Ni3B (space group Pnma), slab: large by DFT (r2SCAN) → N adsorption energy (r2SCAN) -0.46 eV, nitrogen adsorption energy minus oxygen adsorption energy with the r2SCAN meta-GGA functional -0.03 eV